Computed values

When FeCo3Ni3 [R3m] is calculated with r2SCAN meta-GGA, the FM stabilisation energy with both spin configurations on a common structure is 16.6 meV per magnetic atom, the change in E_AFM − EFM per 1% volume expansion is 0.19 meV per magnetic atom, the excess volume ΔV/V of the FM configuration over the antiparallel configuration is 0.13 % and the ferromagnetic moment size normalised to that in the antiparallel configuration is 1.06.